Calculated properties

Bi₂MgO₅ (Pbca) was studied in r2SCAN, where its G-modulus equals 47 GPa and its Young's modulus of elasticity equals 123 GPa.